Simulation summary

| crystal | symmetry | functional | smallest cell that fits GaN(0001) within 2% [Å²] | strain at the best simple match to GaN(0001) [%] |
|---|---|---|---|---|
| GaNi$_3$La$_3$ | Cmcm | DFT-r2SCAN | 228 | 23.7 |
| CsOCN (cesium cyanate) | Ima2 | DFT-r2SCAN | 228 | 6.5 |
| BiNbO$_4$ (bismuth niobate) | Pnna | DFT-r2SCAN | 114 | 11.5 |
| β-dimolybdenum nitride | - | DFT-r2SCAN | 176 | 10.8 |